formula	method	result
surface reaction MoO2I2(ads) + Al(ads) → MoO2I(ads) + AlI(ads) on Mo(110)	rev-vdW-DF2	Mo-I distance in the transition state (breaking bond) 4.50 Å; I-Al distance in the transition state (forming bond) 2.89 Å; magnitude of the transition state's imaginary frequency (rigid slab) 18 cm-1; net Bader charge on the adsorbate in the transition state -1.94 e; zero-point correction to the forward barrier -0.02 eV
Mo(NH3)I* → Mo(NH3)* + I* on the Mo/N-terminated β-Mo2N(001) surface	rev-vdW-DF2	Mo-I distance in the transition state (breaking bond) 3.19 Å; magnitude of the transition state's imaginary frequency (rigid slab) 26 cm-1; net Bader charge on the adsorbate in the transition state -0.13 e; zero-point correction to the forward barrier 0.00 eV